Calculated properties

zinc-blende AlP (space group F-43m), substitutional H impurity at the P site, charge-neutral defect, H relaxed from the lattice site to an interstitial-like position next to a vacancy
functional: DFT (PBEsol)
on-site force constant of H (softest direction): 1.3 eV/Å²
on-site force constant of H (intermediate direction): 1.5 eV/Å²
on-site force constant of H (stiffest direction): 6.2 eV/Å²